When a neutral oxygen-site vacancy (V(O)) in Cu6BiO8 (Fm-3m) (30-atom cell, from the pure elements) is calculated with HSE06 (remark: doubtful: it includes the strain energy of another functional's geometry), the E_form is 0.9 eV.
When a neutral barium-site vacancy (V(Ba)) in BaMgS2O8 (R-3) (48-atom cell, from the pure elements) is calculated with HSE06 (remark: doubtful: it includes the strain energy of another functional's geometry), the E_form is 12.8 eV.
When a neutral nickel-site vacancy (V(Ni)) in Ni4AuIn (F-43m) (24-atom cell, from the pure elements) is calculated with PET-OMat-S (machine-learned potential), the E_form is 0.7 eV.
We ran r2SCAN+rVV10 on a neutral oxygen self-interstitial (O(i)) in Rb2FeSe2O6 (R-3m) (44-atom cell, from the pure elements) (remark: doubtful: it includes the strain energy of another functional's geometry) and found that its E_form is -0.6 eV.
When a neutral N vacancy in Hf6InN (R-3) (32-atom cell, from the pure elements) is calculated with PBEsol, the E_form is 3.9 eV.
When a neutral nitrogen self-interstitial (N(i)) in Sc3TiN4 (Cmmm) (32-atom cell, from the pure elements) is calculated with HSE06 (remark: doubtful: it includes the strain energy of another functional's geometry), the E_form is 3.4 eV.
When neutral antisite aluminum on the boron sublattice (Al(B)) (next to 1 P) in Al3B2P3As2 (R3m) (70-atom cell, from the pure elements) is calculated with HSE06 (remark: doubtful: it includes the strain energy of another functional's geometry), the E_form is -1.2 eV.
When neutral nitrogen at an interstitial site (N(i)) in ScNb2Rh9 (P4/mmm) (48-atom cell, from the pure elements) is calculated with r²SCAN, the E_form is 0.1 eV.
We ran PET-OMAD-S (machine-learned potential) on a neutral rhodium-site vacancy (V(Rh)) in Rh2Pd7 (P-31m) (27-atom cell, Pd-rich) and found that its E_form is 1.7 eV.
When neutral antisite copper on the palladium sublattice (Cu(Pd)) (site 2 of 4) in Zr2Pd9Cu (P4/mmm) (24-atom cell, from the pure elements) is calculated with r²SCAN, the E_form is 0.6 eV.
When a neutral nickel-site vacancy (V(Ni)) in Ba2NiO4 (I4/mmm) (35-atom cell, from the pure elements) is calculated with r²SCAN, the E_form is 4.3 eV.
When a neutral silver self-interstitial (Ag(i)) in RbAgInCl6 (C2) (27-atom cell, from the pure elements) is calculated with r²SCAN, the E_form is -1.2 eV.
When a neutral Cd-on-Mg antisite (site 1 of 3) in Mg3CdZn3O7 (Cm) (28-atom cell, from the pure elements) is calculated with PBEsol, the E_form is 3.4 eV.
We ran r2SCAN-L on neutral boron at an interstitial site (B(i)) in TiIr2Ga (I4/mmm) (32-atom cell, from the pure elements) (remark: doubtful: it includes the strain energy of another functional's geometry) and found that its E_form is 2.2 eV.
We ran r2SCAN+D3(BJ) on a neutral Zn-on-Mg antisite in MgCdZnO3 (P-4m2) (48-atom cell, from the pure elements) and found that its E_form is 2.5 eV.
When a neutral phosphorus-site vacancy (V(P)) in Sr4SbP2 (I-42d) (28-atom cell, from the pure elements) is calculated with MACE-MPA-0 (machine-learned potential), the E_form is 0.7 eV.
When neutral antisite titanium on the zirconium sublattice (Ti(Zr)) (site 1 of 2) in Ti2Zr2MoC5 (R3m) (40-atom cell, from the pure elements) is calculated with BEEF-vdW (remark: doubtful: it includes the strain energy of another functional's geometry), the E_form is 0.0 eV.
We ran MACE-MPA-0 (machine-learned potential) on a neutral indium-site vacancy (V(In)) in In2PAs (P3m1) (36-atom cell, from the pure elements) and found that its E_form is 1.1 eV.
We ran PET-OMAD-S (machine-learned potential) on a neutral In-on-As antisite (site 2 of 2) in InAl4As2Sb3 (Cm) (30-atom cell, from the pure elements) and found that its E_form is 2.7 eV.
When a neutral Ag interstitial in AgBO2 (C2/m) (32-atom cell, from the pure elements) is calculated with r²SCAN, the E_form is 2.2 eV.
We ran PBEsol on neutral antisite iridium on the molybdenum sublattice (Ir(Mo)) in TaMoIr2Co4 (Amm2) (32-atom cell, from the pure elements) and found that its E_form is 1.1 eV.
When a neutral Ni vacancy in BaCa2LaNi (P4/mmm) (30-atom cell, from the pure elements) is calculated with PET-OMat-S (machine-learned potential), the E_form is 0.7 eV.
When a neutral oxygen-site vacancy (V(O)) in K2CrOF5 (C2/c) (36-atom cell, from the pure elements) is calculated with PBEsol, the E_form is 1.9 eV.
We ran PBEsol on a neutral ruthenium-site vacancy (V(Ru)) in SrRuAgP (P4/nmm) (32-atom cell, from the pure elements) and found that its E_form is 2.1 eV.
When a neutral titanium-site vacancy (V(Ti)) in TiFe2Al (P4/mmm) (32-atom cell, from the pure elements) is calculated with PBEsol, the E_form is 4.4 eV.
We ran r²SCAN on neutral antisite manganese on the silver sublattice (Mn(Ag)) in AgMnSe2 (P-3m1) (36-atom cell, from the pure elements) and found that its E_form is -1.4 eV.
When a neutral Au-on-Sb antisite in Ti4AuC2Sb (P-6m2) (32-atom cell, from the pure elements) is calculated with HSE06 (remark: doubtful: it includes the strain energy of another functional's geometry), the E_form is -0.6 eV.
When a neutral lanthanum-site vacancy (V(La)) in BaMg3La2 (P4/mmm) (24-atom cell, from the pure elements) is calculated with MS-PBEl (remark: doubtful: it includes the strain energy of another functional's geometry), the E_form is 1.6 eV.
When neutral antisite lutetium on the potassium sublattice (Lu(K)) in KLuO2 (R-3m) (28-atom cell, from the pure elements) is calculated with SevenNet-l3i5+D3(BJ) (machine-learned potential), the E_form is 2.2 eV.
We ran MACE-MPA-0 (machine-learned potential) on a neutral rubidium-site vacancy (V(Rb)) in RbK4CuSb2 (R-3m) (32-atom cell, from the pure elements) and found that its E_form is 0.2 eV.
When a neutral beryllium-site vacancy (V(Be)) in SrBe2PAs (I4mm) (25-atom cell, from the pure elements) is calculated with PET-OMat-S+D3(BJ) (machine-learned potential), the E_form is 1.6 eV.
We ran MACE-MPA-0 (machine-learned potential) on a neutral calcium-site vacancy (V(Ca)) in CaMnAsH (P4/nmm) (32-atom cell, from the pure elements) and found that its E_form is 3.5 eV.